Calculated properties

1. indium gallium zinc oxide in R3m, Sb_{Zn}: HSE06 distance from the Sb atom to its nearest neighbour, O (charge +3) 1.90 Å, displacement of the Sb atom from the lattice site (charge +3) 0.11 Å, distance from the Sb atom to its nearest neighbour, O (charge +1) 2.10 Å, displacement of the Sb atom from the lattice site (charge +1) 0.07 Å
2. wurtzite beryllia, Sb_{Be}: r2SCAN distance from the Sb atom to its nearest neighbour, O (charge -3) 2.11 Å, displacement of the Sb atom from the lattice site (charge -3) 0.63 Å, distance from the Sb atom to its nearest neighbour, O (charge -4) 2.30 Å, displacement of the Sb atom from the lattice site (charge -4) 0.20 Å, distance from the Sb atom to its nearest neighbour, Be (charge -5) 2.35 Å, displacement of the Sb atom from the lattice site (charge -5) 0.12 Å
3. yttrium aluminum garnet (Y₃Al₅O₁₂), Sb_{Al}, Wyckoff 16a site, 6-fold coordinated by O, mean neighbour distance 1.92 Å: r2SCAN distance from the Sb atom to its nearest neighbour, O (charge +2) 1.96 Å, displacement of the Sb atom from the lattice site (charge +2) 0.00 Å
4. alpha-Ga2O3 in R-3c, Sb on Ga's site: HSE06 distance from the Sb atom to its nearest neighbour, O (charge +2) 1.94 Å, displacement of the Sb atom from the lattice site (charge +2) 0.08 Å, distance from the Sb atom to its nearest neighbour, O (charge 0) 2.15 Å, displacement of the Sb atom from the lattice site (charge 0) 0.19 Å
5. sinoite (disilicon dinitride oxide), Sb_{Si}: DD-RSH-CAM distance from the Sb atom to its nearest neighbour, O (charge +1) 1.84 Å, displacement of the Sb atom from the lattice site (charge +1) 0.07 Å, distance from the Sb atom to its nearest neighbour, O (charge 0) 1.95 Å, displacement of the Sb atom from the lattice site (charge 0) 0.37 Å, distance from the Sb atom to its nearest neighbour, N (charge -1) 2.02 Å, displacement of the Sb atom from the lattice site (charge -1) 0.58 Å
6. Pb2ZrTiO6 in R3m, Sb on Pb's site, on the 3a site with 9 O neighbours at a mean 2.77 Å: r2SCAN (remark: this charge state isn't settled) distance from the Sb atom to its nearest neighbour, O (charge -1) 2.11 Å, displacement of the Sb atom from the lattice site (charge -1) 0.28 Å